Calculated properties

Compound; Symmetry; Theory; Average Bader volume of Tm [Å^3]; Average Bader volume of Au [Å^3]
orthorhombic TmAu; Cmcm; r²SCAN; 15.9; 29.1